At the DD-PBE0 on HSE06 geometries level, a vacancy of Ga in wurtzite GaN in P63mc (charge -1, spin 1, about Cs symmetry, nucleus: Ga with 4 N at 1.87 to 2.01 Å, 4.68 Å from the atom with the most spin) (remark: the isotropic part lacks core polarization) shows an isotropic ⁶⁹Ga hyperfine coupling a of -6.81 MHz and an axial ⁶⁹Ga hyperfine coupling b (A∥ = a + 2b) of 0.57 MHz.